Computed values

Calculations on platinum on the silicon site (Pt$_\text{Si}$) in ruthenium monosilicide (Pm$\bar{3}$m) with optB86b-vdW on r2SCAN geometries (remark: not checked against measurements) yield a dissolution energy of Pt with elemental bulk Pt and Si as reference states of 2.19 eV.